DFT results

## Zn3InScO6 (R3m)
DFT-LDA results
formation energy: -2.14 eV/atom

## TaSbO5 (Amm2)
PW91 results
mean electron effective mass: 0.48 m_e

## InSbSe3 (R3m), +1.5% biaxial strain in the (0001) plane
rVV10 results
hole mass (harmonic mean over directions): 0.355 m_e
energy relative to the unstrained cell: 3.179 meV/atom
mean in-plane stress, positive in tension: 1.221 GPa

## Rb2AgMnF6 (Fm-3m)
PET-OMat-S (machine-learned potential) results
volume: 16.8 Å³/atom